Simulation summary

When an O atom (bonded to 2 Hf at 1.90 to 1.94 Å with an angle of 137°; 2.7 Å from the defect's centre; 0.9 Å into the monoclinic HfO2 from the interface) at an O vacancy (charge 0; 3.5 Å into the monoclinic HfO2 from the interface) in a stack of m-HfO$_{2}$(001)/a-SiO$_{2}$ heterostructure is calculated with HSE06 ΔSCF (remark: atoms' shifts narrowly missed their lab check; one small model of the interface), the O 1s XPS peak shift on the binding-energy scale, measured from the mean position inside the defect-free monoclinic-phase HfO$_{2}$ is -0.54 eV. We ran HSE06 on a substitutional Pt impurity at the Hf site ($\mathrm{Pt_{Hf}}$) in ordered Hf$_{0.5}$Zr$_{0.5}$O$_{2}$ (space group Pc) (polar orthorhombic phase, Hf and Zr in alternate (001) planes, charge -3, spin 1/2, about C1 symmetry, nucleus: Zr with 7 O at 2.07 to 2.32 Å, 3.9 Å from the atom with the most spin) (remark: hardly checked against measurements for such a metal; this charge is never the stable one; the isotropic part is numerically unsure by about 3 MHz; the isotropic part lacks core polarization) and found that its ⁹¹Zr principal hyperfine coupling constant of smallest magnitude is -4.37 MHz, its zirconium-91 principal hyperfine coupling (intermediate in magnitude) is -5.13 MHz and its ⁹¹Zr principal hyperfine coupling constant of largest magnitude is -9.41 MHz. We ran LAK on r2SCAN geometries on a Ga atom (bonded to 5 O; to 4 O without the defect; 3.79 Å from the defect) at an O vacancy holding one H (charge +1; as H on metal; the missing O was bonded to 1 Ga and 3 Zn; nearest metals Ga at 1.8 Å, Zn at 2.0 Å, Zn at 2.5 Å, Zn at 2.7 Å and Ga at 3.2 Å) in amorphous Ga-Zn-O with Ga:Zn = 1:5 (remark: such values missed their lab check; a learned potential made the glass; the sign means little, as η is near 1) and found that its C_Q(⁷¹Ga) is 8.3 MHz. We ran dielectric-dependent r2SCAN hybrid on r2SCAN geometries on In on B's site at the B core of the 90° Shockley partial in cubic BAs (space group F$\bar{4}$3m) (Burgers vector 1/6⟨112⟩, line along ⟨110⟩, glide plane (111), core structure: glide set, with the double-period reconstruction, one defect per 13.5 Å of line) (remark: the same calculation in r2SCAN missed its lab check in Si) and found that its E$_{b}$ to the dislocation (q = 0, E$_{b}$ > 0 attractive) is 1.51 eV.